Computed values

DFT-HSE06 run on Rb2Cd2SSe2 (C2/m), (110) surface, 12.2 Å film finished: mean nearest-neighbour (NN) spacing = 2.740 Å, slab thickness between the outermost nuclei = 11.59 Å, shortest interatomic distance d_min = 2.418 Å
DFT-r2SCAN run on ordered Ga0.25Al0.75As0.25Sb0.75 (No. 156), (11-20) slab, 8.5 Å thick film finished: mean nearest-neighbour (NN) spacing = 2.564 Å, slab thickness between the outermost nuclei = 7.111 Å, shortest interatomic distance d_min = 2.401 Å